Computed values

crystal, symmetry, system, measured, functional, remark, result
Fe2Ag3Ge, #194, -, -, DFT (PBEsol), -, density 8.723 g/cm³; mean distance to the nearest neighbour 2.499 Å; lattice constant a 5.379 Å; lattice constant c 7.716 Å; mean distance from the Ag site to its 12 nearest neighbours 2.805 Å
Zr3Nb2Pt, Cmmm, -, -, DFT (r2SCAN), -, density 9.270 g/cm³; mean distance to the nearest neighbour 2.904 Å; lattice constant a 4.736 Å; lattice constant b 14.24 Å; lattice constant c 3.477 Å; mean distance from the Zr site to its first shell of neighbours 3.098 Å
Ge4SeF6, R3, -, -, r2SCAN+rVV10, -, density 4.202 g/cm³; mean distance to the nearest neighbour 1.952 Å; lattice constant a 8.369 Å; lattice constant c 9.451 Å; mean distance from the Se site to its 3 nearest neighbours 2.596 Å
VIn3O6, R3, spins alternating (10-10) planes, -, DFT (PBEsol), -, density 6.784 g/cm³; mean distance to the nearest neighbour 2.043 Å
Ti2NbMoCo4Al4, #8, -, -, DFT (r2SCAN), -, density 6.445 g/cm³; mean distance to the nearest neighbour 2.474 Å; lattice constant a 5.822 Å; lattice constant b 8.501 Å; lattice constant c 6.702 Å; β of the conventional cell 102.5 °
AlSH, #1, -, -, rev-vdW-DF2, -, density 1.738 g/cm³; mean distance to the nearest neighbour 1.797 Å; lattice constant a 3.564 Å; lattice constant b 3.564 Å; mean distance from the Al site to its 4 nearest neighbours 2.387 Å
GaAl4PAs4, #160, -, -, DFT (r2SCAN), -, density 3.777 g/cm³; mean distance to the nearest neighbour 2.429 Å; lattice constant a 3.984 Å; lattice constant c 48.78 Å; mean distance from the Ga site to its 4 nearest neighbours 2.449 Å
Cr4AlN3, #194, -, -, DFT (r2SCAN), -, density 5.475 g/cm³; mean distance to the nearest neighbour 2.116 Å; lattice constant a 2.922 Å; lattice constant c 22.73 Å; mean distance from the Cr site to its first shell of neighbours 2.065 Å
InScS2, #3, -, -, DFT (PBEsol), -, density 4.295 g/cm³; mean distance to the nearest neighbour 2.603 Å; lattice constant a 7.248 Å; lattice constant b 3.363 Å; lattice constant c 7.402 Å; β of the conventional cell 106.4 °
SrPdFeBi2, #22, -, -, DFT (PBEsol), -, density 8.917 g/cm³; mean distance to the nearest neighbour 2.860 Å; lattice constant a 6.478 Å; lattice constant b 6.488 Å; lattice constant c 11.84 Å; mean distance from the Bi site to its 4 nearest neighbours 2.674 Å
BeSe2, #205, at 2 GPa, -, DFT (PBEsol), -, density 5.634 g/cm³; mean distance to the nearest neighbour 2.391 Å; shortest distance from Be to another atom 2.425 Å
Cs2NaScCl6 double perovskite, #225, -1% biaxial strain in the (001) plane, -, hybrid DFT (HSE06), -, density 3.091 g/cm³; mean distance to the nearest neighbour 2.761 Å; shortest distance from Sc to its first shell of neighbours 2.485 Å; longest distance from Sc to its first shell of neighbours 2.498 Å; strain normal to the (001) plane 0.614 %
InSnP, #107, -, -, DFT (PBEsol), -, density 6.600 g/cm³; mean distance to the nearest neighbour 2.894 Å; lattice constant a 3.463 Å; lattice constant c 11.10 Å; mean distance from the P site to its 12 nearest neighbours 3.104 Å
Ca3In4Al2, #12, -, -, DFT (PBEsol), -, density 4.765 g/cm³; mean distance to the nearest neighbour 2.902 Å; lattice constant a 11.14 Å; lattice constant b 4.820 Å; lattice constant c 9.109 Å; β of the conventional cell 115.4 °
NbS2, #194, -, NbS2 (phase not stated): density = 4.4 g/cm³, r2SCAN+D3(BJ), -, density 4.555 g/cm³; mean distance to the nearest neighbour 2.470 Å; lattice constant a 3.349 Å; lattice constant c 23.58 Å; mean distance from the S site to its 3 nearest neighbours 2.470 Å
AsTaO4, #115, -, -, DFT (r2SCAN), -, density 7.999 g/cm³; mean distance to the nearest neighbour 2.018 Å; lattice constant a 3.513 Å; lattice constant c 5.381 Å; mean distance from the As site to its 4 nearest neighbours 2.075 Å
CaO6I2, C2/c, -, "CaO6I2 (lautarite, P21/c): density = 4.59 g/cm³ (293 K)", DFT (r2SCAN), -, density 4.568 g/cm³; mean distance to the nearest neighbour 1.892 Å; lattice constant a 11.89 Å; lattice constant b 7.881 Å; lattice constant c 7.592 Å; β of the conventional cell 127.2 °
YTaN2O, #46, -, -, DFT (PBEsol), -, density 8.519 g/cm³; mean distance to the nearest neighbour 2.072 Å; lattice constant a 7.770 Å; lattice constant b 5.586 Å; lattice constant c 5.638 Å; shortest distance from Ta to another atom 2.005 Å
MgNi2O3, #15, -, -, hybrid DFT (HSE06), not the ground state, density 5.706 g/cm³; mean distance to the nearest neighbour 2.089 Å; lattice constant a 5.123 Å; lattice constant b 8.894 Å; lattice constant c 5.140 Å; β of the conventional cell 109.4 °
PbTa2O6, P4/mmm, -, -, hybrid DFT (HSE06), -, density 8.897 g/cm³; mean distance to the nearest neighbour 2.051 Å; lattice constant a 3.940 Å; lattice constant c 7.995 Å; mean distance from the Pb site to its 12 nearest neighbours 2.758 Å
Pb3ZnSTe3, #160, -, -, DFT (PBEsol), -, density 6.496 g/cm³; mean distance to the nearest neighbour 2.639 Å; lattice constant a 8.604 Å; lattice constant c 13.18 Å; mean distance from the Pb site to its 4 nearest neighbours 3.045 Å
BaNa2GeSSe3, Cmm2, -, -, hybrid DFT (HSE06), -, density 3.986 g/cm³; mean distance to the nearest neighbour 2.553 Å; lattice constant a 10.01 Å; lattice constant b 10.84 Å; lattice constant c 8.060 Å
FeSe2, #12, -, "FeSe2 (ferroselite, Pnnm): density = 7.134 g/cm³ (298 K, X-ray cell volume)", DFT (r2SCAN), -, density 6.931 g/cm³; mean distance to the nearest neighbour 2.354 Å; lattice constant a 17.69 Å; lattice constant b 3.598 Å; lattice constant c 4.861 Å; β of the conventional cell 96.62 °
Pb2HgO2Cl2, #12, -, -, DFT (r2SCAN), -, density 7.644 g/cm³; mean distance to the nearest neighbour 2.427 Å; lattice constant a 11.90 Å; lattice constant b 3.928 Å; lattice constant c 7.977 Å; β of the conventional cell 123.2 °
Ta3Zr3VBi2, #189, -, -, DFT (r2SCAN), -, density 11.39 g/cm³; mean distance to the nearest neighbour 2.811 Å; lattice constant a 7.759 Å; lattice constant c 3.596 Å; mean distance from the Ta site to its 2 nearest neighbours 2.587 Å
WNi2Si2, #139, -, -, DFT (r2SCAN), -, density 9.693 g/cm³; mean distance to the nearest neighbour 2.325 Å; lattice constant a 3.451 Å; lattice constant c 10.28 Å; mean distance from the W site to its 16 nearest neighbours 2.898 Å
LiVC2O6, #148, -, -, DFT (r2SCAN), -, density 3.218 g/cm³; mean distance to the nearest neighbour 1.446 Å; lattice constant a 4.618 Å; lattice constant c 14.91 Å; mean distance from the V site to its 6 nearest neighbours 2.023 Å
MgPdNiIn, #216, -, -, DFT (r2SCAN), -, density 8.110 g/cm³; mean distance to the nearest neighbour 2.725 Å; lattice constant a 6.293 Å; mean distance from the Pd site to its 8 nearest neighbours 2.725 Å
Na2HgGeS4, #121, -, -, DFT (r2SCAN), -, density 3.695 g/cm³; mean distance to the nearest neighbour 2.391 Å; lattice constant a 5.602 Å; lattice constant c 12.81 Å; mean distance from the Na site to its 4 nearest neighbours 2.710 Å
W2HfS5Te, #8, -, -, HSE06+D3, -, density 7.350 g/cm³; mean distance to the nearest neighbour 2.445 Å; lattice constant a 16.14 Å; lattice constant b 3.308 Å; lattice constant c 7.690 Å; β of the conventional cell 113.3 °
Na2ScSbSe4, #10, -, -, DFT (PBEsol), -, density 4.577 g/cm³; mean distance to the nearest neighbour 2.805 Å; lattice constant a 6.990 Å; lattice constant b 3.986 Å; lattice constant c 7.251 Å; β of the conventional cell 108.3 °
Hg2Zn5O7, #119, -, -, DFT (PBEsol), -, density 7.582 g/cm³; mean distance to the nearest neighbour 2.027 Å; lattice constant a 3.271 Å; lattice constant c 34.40 Å; mean distance from the O site to its 4 nearest neighbours 2.051 Å